Calculated properties

When hexagonal Y3Ni2PdAl3 in #174 is calculated with revPBE (remark: doubtful: it includes the strain energy of another functional's geometry), the mixing energy relative to YPdAl and YNiAl in the P-62m structure is -7.919 meV atom⁻¹.
We ran DFT-PBE on monoclinic La7RuPdTe2 in #8 and found that its density of states within about 0.4 eV of the Fermi energy is 0.995 states/eV per atom.
When Al at the Zn position in monoclinic Mg3ZnO4 in #10 (sublattice concentration 1/4) is calculated with DFT-r2SCAN, the substitutional energy is -0.70 eV.
We ran DFT-PBE on the neutral C vacancy in antiperovskite Ti3TlC (35-atom supercell, elemental reference states) (remark: doubtful: it includes the strain energy of another functional's geometry) and found that its defect formation enthalpy ΔH_f is 2.55 eV.
When the (11-20) surface of GaAlBAs3 in P3m1 (5.8 Å film) is calculated with DFT-r2SCAN, the calculated band gap is 0.53 eV.
When a (10-10) slab of rhombohedral NiFe in #166 (slab thickness = 5.7 Å) is calculated with DFT-PBEsol, the WF is 4.68 eV.
When Mn substituting for Ni in CoNiB2 in C2/m (1 in 6) is calculated with DFT-PBEsol, the lattice parameter a is 7.213 Å, the lattice parameter b is 2.864 Å, the lattice parameter c is 5.973 Å, the mean dopant–neighbour distance over the 7 closest atoms is 2.090 Å and the ΔV/V (per-atom volumes) is 0.038 %.
We ran PBE+D3 on a (11-20) slab of trigonal MgZn3O4 in #156 (slab thickness = 8.1 Å) and found that its valence band maximum below the vacuum level is 5.88 eV.